Simulation summary

[HSE06@PBE] W2MoS5Se, neutral S-on-W antisite defect (S_{W}) (next to 5 S and 1 Se) in a sheet, 27-site supercell (remark: doubtful): IP = 5.23 eV
[MACE-MPA-0 (machine-learned potential)] Ti2HfCN2 (Imm2, orthorhombic), neutral N vacancy (V_{N}) (site 2 of 2), 30-atom cell, μi = μi(pure element): E_form = 3.17 eV
[DFT (r2SCAN)] Ta2NbN3 (P-62c, hexagonal): N(E) within ~0.4 eV of EF = 0.100 states/eV per atom
[HSE06@PBE] ordered Na0.5Li0.5NbBr6 (Pc, monoclinic): theoretical band gap = 2.82 eV
[RPBE] face-centered cubic Pt: N(E) within ~0.4 eV of EF = 1.593 states/eV per atom, directionally averaged bare plasma frequency = 8.313 eV, bulk resistivity × MFP, directional mean = 3.657 10⁻¹⁶ Ω m² [experimental value: plasma energy = 5.1 eV]
[DFT (PBEsol)] Mg3P2 (P-3m1, trigonal), (11-20)-oriented surface, 10.3 Å thick film: conduction band minimum below the vacuum level = 3.58 eV
[DFT (PBEsol)] CdIn2Se4 (P-42m), neutral Cd vacancy, 28-atom cell, from the pure elements: E_form = 2.67 eV
[DFT (LDA)] MnS (Fm-3m) (remark: doubtful): E_f = -0.41 eV/atom [experimental value: MnS (α, Fm-3m): formation enthalpy = -51.01 kcal/mol (298 K, calorimetry)]
[DFT (PBE)] galena (PbS) (Fm-3m, cubic), (110)-oriented surface, 12.5 Å thick film (remark: doubtful: it includes the strain energy of another functional's geometry): surface energy γ = 0.38 J/m²
[DFT (r2SCAN)] chalcopyrite AgInS2 (I-42d), (110) surface, 6.3 Å film: IP = 6.09 eV
[DFT (LDA)] ordered Sn0.25Si0.75 (R3m, rhombohedral), (11-20)-oriented surface, hydrogen-terminated film, 6.1 Å thick: IP = 4.96 eV
[DFT (LDA)] tetragonal LaC2 (I4/mmm, tetragonal), (001)-oriented surface, 6.5 Å thick film: WF = 4.34 eV
[DFT (PBEsol)] Al2CS (P3m1, trigonal), (11-20)-oriented surface, 6.9 Å thick film: theoretical minimum direct energy gap = 1.593 eV
[DFT (PBEsol)] CoPtNiAl3 (Amm2), (010) surface, 8.2 Å film: theoretical band gap = 0.00 eV
[hybrid DFT (HSE06)] ordered Hf0.25Zr0.5Ti0.25S2 (Amm2, orthorhombic), freestanding sheet, 1 ML: theoretical minimum direct energy gap = 2.107 eV
[WC] Ag, slab cut parallel to the (111) plane, approximately 9 Å thick, with Cu on the outermost Ag sites: N(E) within ~0.2 eV of EF = 0.303 states/eV per atom